Calculated properties

When FeW3 [No. 225] is calculated with SevenNet-l3i5 (machine-learned potential) (remark: not the ground state), the formation energy from the elements is 0.16 eV atom⁻¹.
We ran hybrid DFT (HSE06) on MgSrNH [No. 160] and found that its formation energy from the elements is -0.49 eV atom⁻¹.